compound & symmetry & system & method & remark & result \\
\hline
RuFeP4 & P2/m & (110) surface, 12.2 Å film & HISS & doubtful: it includes the strain energy of another functional's geometry & surface energy 2.04 J/m² \\
tetragonal intermetallic Nb$_5$VW$_4$(101) slab & P4/mmm & thickness t = 9.4 Å & r²SCAN & - & mean distance to the nearest neighbour 2.679 Å; distance between the film's outermost nuclei 8.539 Å; shortest distance between two atoms 2.582 Å \\
tetragonal Si$_2$C & I-4m2 & $\mathrm{Ga_{Si}}$ (next to 4 C), 1/20 substitution & PBEsol+SOC & - & substitution energy 0.15 eV \\
tetragonal intermetallic Ta$_2$MoPd(110) slab & P4/mmm & thickness t = 4.6 Å & EAM (force field) & - & surface energy 1.86 J/m² \\
4Hb-TaS$_2$ & - & $\mathrm{Zn_{Ta}}$ (site 2 of 2), 1/12 substitution & rVV10 & - & substitution energy 3.33 eV \\
triclinic RuPtNi$_2$Si$_8$ (ruthenium platinum nickel silicide) & P-1 & $\mathrm{Ni_{Si}}^{0}$ (next to 3 Ni, 1 Ru and 6 Si), calculated in a cell of 36 atoms & r²SCAN & - & density of states within about 0.4 eV of the Fermi level 0.276 states/eV per atom \\
orthorhombic CaIr$_2$B$_2$ (calcium iridium boride) & Fddd & (010) face, thickness t = 9.2 Å & vdW-DF-cx & - & density of states within about 0.2 eV of the Fermi level 0.405 states/eV per atom \\
MoInO4 & P21/c & - & LDA & doubtful: it includes the strain energy of another functional's geometry & energy of formation -2.09 eV per atom \\